According to HSE, Zn on As's site in alpha-As2Te3 (space group C2/m) (on the 4i site with 6 Te neighbours at a mean 2.88 Å, with the pure elements as reservoirs) (remark: not checked against measurements) has a formation energy with Fermi level in mid gap of -0.59 eV, a most stable charge with Fermi level in mid gap of -1 e, a formation energy with Fermi level at valence band top (charge +1) of -0.35 eV and a formation energy with Fermi level at valence band top (charge -1) of -0.21 eV.
According to rev-vdW-DF2 with HSE06 band edges, Mn$_{\mathrm{i}}$ in monoclinic HfO$_{2}$ (chemical potentials referenced to the elemental phases) (remark: a lower state may be missing; not checked against measurements) has a formation energy with Fermi level in mid gap of 1.61 eV and a most stable charge with Fermi level in mid gap of 2 e.
According to HSE, interstitial Ti in HfZrO4 (space group P-1) (an ordered alloy, with the pure elements as reservoirs) (remark: a lower state may be missing; a hybrid suits this metal reservoir poorly; not checked against measurements) has a formation energy with Fermi level in mid gap of -0.64 eV, a most stable charge with Fermi level in mid gap of 3 e, a formation energy with Fermi level at valence band top (charge +4) of -11.17 eV, a formation energy with Fermi level at valence band top (charge +3) of -8.81 eV, a formation energy with Fermi level at valence band top (charge +2) of -5.63 eV and a formation energy with Fermi level at valence band top (charge +1) of -1.54 eV.
At the HSE level, K$_{\mathrm{Ge}}$ in zincblende Ge$_{0.5}$Si$_{0.5}$ (chemical potentials referenced to the elemental phases) (remark: not converged with the cell's size; not checked against measurements) shows a formation energy with Fermi level in mid gap of 5.08 eV, a most stable charge with Fermi level in mid gap of -1 e and a formation energy with Fermi level at valence band top (charge -1) of 5.63 eV.
At the r2SCAN with HSE06 band edges level, Er$_{\mathrm{Y}}$ in C-type O$_{3}$Y$_{2}$ (24d Wyckoff site, 6-fold oxygen coordination, average distance 2.28 Å, chemical potentials equal to those of the pure elements) (remark: the guest's 4f shell is frozen; not checked against measurements) shows a formation energy with Fermi level in mid gap of 0.11 eV and a most stable charge with Fermi level in mid gap of 0.00 e.
At the rev-vdW-DF2 with HSE06 band edges level, Gd$_{\mathrm{Zn}}$ in rhombohedral GaInO$_{4}$Zn (space group R3m, no. 160) (chemical potentials referenced to the elemental phases) (remark: the guest's 4f shell is frozen; not checked against measurements) shows a formation energy with Fermi level in mid gap of -4.75 eV and a most stable charge with Fermi level in mid gap of 1 e.
At the rev-vdW-DF2 with HSE06 band edges level, interstitial H in WO3 (space group P21/c) (with the pure elements as reservoirs) (remark: a lower state may be missing; not checked against measurements) shows a formation energy with Fermi level in mid gap of -1.69 eV and a most stable charge with Fermi level in mid gap of 1 e.
According to HSE, P$_{\mathrm{Ce}}$ in ceria (CeO$_{2}$) (space group Fm$\bar{3}$m, no. 225) (chemical potentials referenced to the elemental phases) (remark: a hybrid suits this metal reservoir poorly; not checked against measurements) has a formation energy with Fermi level in mid gap of 4.73 eV, a most stable charge with Fermi level in mid gap of 1 e and a formation energy with Fermi level at valence band top (charge +1) of 2.92 eV.
At the r2SCAN with HSE06 band edges level, Cr$_{\mathrm{i}}$ in AsGa (chemical potentials referenced to the elemental phases) (remark: a lower state may be missing; not checked against measurements) shows a formation energy with Fermi level in mid gap of 1.93 eV and a most stable charge with Fermi level in mid gap of 1 e.
At the rev-vdW-DF2 with HSE06 band edges level, H$_{\mathrm{N}}$ in monoclinic ordered Ga$_{0.125}$Al$_{0.875}$N (space group Cm, no. 8) (ordered alloy, site 4b, coordination 3 Al + 1 Ga, mean host bond length 1.90 Å, pure-element chemical potentials) (remark: not checked against measurements) shows a formation energy with Fermi level in mid gap of 4.78 eV and a most stable charge with Fermi level in mid gap of 2 e.
At the HSE level, Fe$_{\mathrm{i}}$ in α-Al$_{2}$O$_{3}$ (chemical potentials referenced to the elemental phases) (remark: a lower state may be missing; a hybrid suits this metal reservoir poorly; not checked against measurements) shows a formation energy with Fermi level in mid gap of 5.09 eV, a most stable charge with Fermi level in mid gap of 2 e, a formation energy with Fermi level at valence band top (charge +4) of -5.11 eV, a formation energy with Fermi level at valence band top (charge +3) of -4.95 eV, a formation energy with Fermi level at valence band top (charge +2) of -3.02 eV and a formation energy with Fermi level at valence band top (charge +1) of 1.60 eV.
According to rev-vdW-DF2 with HSE06 band edges, Er on Zr's site in monoclinic ZrO2 (space group P21/c) (with the pure elements as reservoirs) (remark: the guest's 4f shell is frozen; not checked against measurements) has a formation energy with Fermi level in mid gap of 0.84 eV and a most stable charge with Fermi level in mid gap of -1 e.
According to r2SCAN with HSE06 band edges, Mg$_{\mathrm{In}}$ in monoclinic ordered In$_{0.125}$Al$_{0.875}$N (space group Cm, no. 8) (chemically ordered alloy, elemental reservoirs (Δμ$_{i}$ = 0 for all species)) (remark: not checked against measurements) has a formation energy with Fermi level in mid gap of -1.43 eV and a most stable charge with Fermi level in mid gap of -1 e.
At the rev-vdW-DF2 with HSE06 band edges level, As$_{\mathrm{i}}$ in Si (chemical potentials referenced to the elemental phases) (remark: a lower state may be missing; not checked against measurements) shows a formation energy with Fermi level in mid gap of 3.67 eV and a most stable charge with Fermi level in mid gap of 0.00 e.
According to r2SCAN with HSE06 band edges, C$_{\mathrm{Ga}}$ in GaN (chemical potentials referenced to the elemental phases) (remark: not checked against measurements) has a formation energy with Fermi level in mid gap of 4.52 eV and a most stable charge with Fermi level in mid gap of 1 e.
According to HSE, B$_{\mathrm{i}}$ in α-AlF$_{3}$ (space group R$\bar{3}$c, no. 167) (chemical potentials referenced to the elemental phases) (remark: a lower state may be missing; not checked against measurements) has a formation energy with Fermi level in mid gap of 4.59 eV, a most stable charge with Fermi level in mid gap of 1 e, a formation energy with Fermi level at valence band top (charge +3) of -11.10 eV, a formation energy with Fermi level at valence band top (charge +1) of -0.68 eV, a formation energy with Fermi level at valence band top (charge 0) of 5.82 eV and a formation energy with Fermi level at valence band top (charge -1) of 13.82 eV.